DFT results

r²SCAN+U predicts that tetragonal BaAc2Mn2O7 (barium actinium manganese oxide) (I4/mmm, tetragonal) has an unsigned quadrupole coupling constant (QCC) of Mn of 14.1 MHz, a highest pure quadrupole resonance frequency of manganese of 4.23 MHz, an actinium electric field gradient (Vzz) of -24.7 ×10²¹ V/m² and an Ac quadrupolar asymmetry parameter ηQ of 0.00.

r2SCAN predicts that LaPdAgSi2 (I-4m2) has an interband contribution to ε2 at 3 eV of 10 and an interband contribution to ε2 at 5 eV of 8.3.

r2SCAN predicts that orthorhombic Ba8In2Al intermetallic (Immm, orthorhombic) has a total magnetic moment per atom of 0.10 μB per atom.

r2SCAN gives monoclinic TiW intermetallic (P2_1/m, monoclinic) a g(EF) of 0.95 per eV per atom.

r²SCAN+U gives trigonal Mg2MnO3 (magnesium manganese oxide) (P-3m1, trigonal) a C11 of 311 GPa, a C12 of 88.8 GPa, a C13 of 82.8 GPa, a C33 of 342 GPa, a C44 of 94.0 GPa and a C14 of -16.5 GPa.

r²SCAN+rVV10 predicts that triclinic C16H38N4O4 (P-1, triclinic) has an avg. Bader charge (C) of 0.34 e, an avg. Bader charge (H) of 0.13 e, an avg. Bader charge (O) of -1.24 e and an avg. Bader charge (N) of -1.34 e.

r²SCAN+rVV10 shifted to the HSE06 gap gives monoclinic NaTlBeF4 (sodium thallium beryllium fluoride) (P2_1/m, monoclinic) a refractive index at 589 nm for light polarized at 38° to a of 1.62, a n (λ = 589 nm, E at 49° to c) of 1.64 and a refractive index along the b axis at 589 nm of 1.66.

r2SCAN predicts that tetragonal Pd2CuZn intermetallic (P4/mmm, tetragonal) has a palladium electric field gradient (Vzz) of 2.44 ×10²¹ V/m², a Pd quadrupolar asymmetry parameter ηQ of 0.90, an unsigned quadrupole coupling constant (QCC) of Pd of 39.0 MHz, a highest pure quadrupole resonance frequency of palladium of 10.5 MHz, a copper electric field gradient (Vzz) of -0.50 ×10²¹ V/m² and a Cu quadrupolar asymmetry parameter ηQ of 0.00.

r2SCAN gives Mn2Co (Imma) a g(EF) of 0.49 per eV per atom.

r²SCAN+rVV10 predicts that monoclinic NaAg2AuCl8 (sodium silver gold chloride) (P2/m, monoclinic) has a ΔEf of -0.79 eV atom⁻¹.

r2SCAN predicts that rhombohedral FeCu3 intermetallic (R-3m, rhombohedral) has a total magnetic moment per atom of 0.71 μB per atom.

r²SCAN+rVV10 gives CsMgSb (P4/nmm) a VB1–VB2 splitting of 0.00 eV.

r²SCAN+U shifted to the HSE06 gap gives orthorhombic MnO9P3 (Pccn, orthorhombic) a long-wavelength index of refraction of 1.65, an ε_inf of 2.73, a real refractive index (589 nm) of 1.68, a birefringence Δn at long wavelengths of 0.083, a birefringence value (Δn) at λ = 589 nm of 0.093 and an Abbe number Vd of 25.

r²SCAN+U+rVV10 gives hexagonal RbVBr3 (rubidium vanadium bromide) (P6_3/mmc, hexagonal) a C11 of 39.6 GPa, a C12 of 13.1 GPa, a C13 of 8.9 GPa, a C33 of 43.8 GPa and a C44 of -0.2 GPa.

r2SCAN predicts that tetragonal Y3Ga2 intermetallic (P4/mbm, tetragonal) has a bulk elastic modulus of 65 GPa.

r2SCAN gives cubic YPtSb (yttrium platinum antimonide) (F-43m, cubic) a VB1–VB2 splitting of 0.00 eV.

r2SCAN gives cubic HfBi intermetallic (P2_13, cubic) an avg. Bader charge (Hf) of 1.13 e and an avg. Bader charge (Bi) of -1.13 e.

r²SCAN+rVV10 predicts that triclinic C19H10AuClF4NPS (P-1, triclinic) has an avg. Bader charge (N) of -1.24 e, an avg. Bader charge (H) of 0.07 e, an avg. Bader charge (Au) of 0.08 e, an avg. Bader charge (C) of 0.07 e, an avg. Bader charge (P) of 2.09 e and an avg. Bader charge (S) of 0.32 e.

r2SCAN gives orthorhombic BiVO4 (bismuth vanadium oxide) (Pnna, orthorhombic) an oxygen 2p occupation number per atom of 4.8 and an oxygen 2p band centre (filled states only, valence band top at zero) of -2.61 eV.

r²SCAN+U gives Rb4La3CeO8 (R-3m) a VB1–VB2 splitting in the spin channel of the VBM of 2.81 eV and an absolute energy difference between the majority- and minority-spin VBMs of 2.82 eV.

r2SCAN predicts that tetragonal MgAg2Ga2 intermetallic (I4/mmm, tetragonal) has a ratio of absorption cross-section to particle volume for a small sphere suspended in water at wavelengths of 400 to 700 nm of 9.4 μm²/μm³ and a ratio of absorption cross-section to particle volume for a small sphere suspended in water at wavelengths of 700 to 1350 nm of 3.0 μm²/μm³.

r2SCAN gives monoclinic AgRhS2 (silver rhodium sulfide) (P2_1/m, monoclinic) a hole eff. mass (7° from ab-plane normal) of 0.96 mₑ, a b-axis hole effective mass of 1.6 mₑ and a hole band mass in a direction inclined at 7° to [100] of 1.8 mₑ.

r2SCAN gives orthorhombic BaHAsO4·H2O (Pbca, orthorhombic) an electron effective mass for density of states calculations of 0.50 mₑ, an effective conduction band density of states (300 K) of 8.9e+18 cm^-3, a splitting between the lowest and second-lowest conduction bands of 0.54 eV, an effective mass of a hole (m*h) of 14 mₑ, a DOS effective mass m*_DOS (holes) of 18 mₑ and an effective valence band density of states (300 K) of 1.9e+21 cm^-3.

r²SCAN+rVV10 gives triclinic C24H30F8N2O6 (P-1, triclinic) a ΔEf of -0.45 eV atom⁻¹.

r2SCAN predicts that LaPtAl4 (Cmcm) has a bulk elastic modulus of 91 GPa.

r2SCAN predicts that cubic CrCu7 intermetallic (Fm-3m, cubic) has a ΔEf of 0.09 eV atom⁻¹.

r2SCAN gives tetragonal FH5K2Si (I4mm, tetragonal) a fluorine electric field gradient (Vzz) of 8.42 ×10²¹ V/m² and a F quadrupolar asymmetry parameter ηQ of 0.00.

r2SCAN gives monoclinic Bi3ClO4 (C2/c, monoclinic) a VB1–VB2 splitting of 0.31 eV.

r2SCAN predicts that cubic Fe2Pd intermetallic (Fd-3m, cubic) has an iron 3d occupation number per atom of 6.7, a Fe 3d-band center vs. EF (occupied states) of -2.66 eV, a palladium 4d occupation number per atom of 9.3 and a Pd 4d-band center vs. EF (occupied states) of -3.17 eV.

r2SCAN gives orthorhombic Ca2Au4Al3 intermetallic (Cmce, orthorhombic) a C11 of 123 GPa, a C12 of 54.9 GPa, a C13 of 83.9 GPa, a C22 of 137 GPa, a C23 of 72.8 GPa and a C33 of 124 GPa.

r2SCAN predicts that orthorhombic Zn2Ga intermetallic (Cmcm, orthorhombic) has a g(EF) of 0.27 per eV per atom.

r2SCAN gives Y2ScIn2 (P4/mbm) an yttrium 4d occupation number per atom of 2.0, an Y 4d-band center vs. EF (occupied states) of -1.26 eV, a scandium 3d occupation number per atom of 1.5, a Sc 3d-band center vs. EF (occupied states) of -0.85 eV, an indium 5s occupation number per atom of 1.2 and an In 5s-band center vs. EF (occupied states) of -5.57 eV.